According to PBEsol ΔSCF on r²SCAN+rVV10 geometries, a Si atom (in C5H15N2Si; bonded to 2 N and C, and to O of the surface) of the adsorbed product of the step O-H* + SiMe2(NMe2)2 → O-SiMe(NMe2)2* + CH4 on α-cristobalite SiO2(101) surface with 4.9 single silanol groups per nm² (coverage 0.61 per nm²) (remark: not checked against measurements; the product may have lower forms) has a XPS chemical shift of Si 2p3/2 relative to silicon bonded to 2 N and 2 C in gaseous BDMADMS of 0.99 eV.

According to HSE06 ΔSCF on r²SCAN+rVV10 geometries, a Si atom (bonded to O and 3 C) of intact adsorbed SiMe3(OMe) on Al2O3(0001) (α phase, clean surface) (coverage 0.73 per nm²) (remark: not checked against measurements; at best metastable, as a reacted form is lower) has a core-level Si 2p3/2 binding-energy shift (relative to Si bonded to O and 3 C in gaseous SiMe3(OMe)) of 0.48 eV.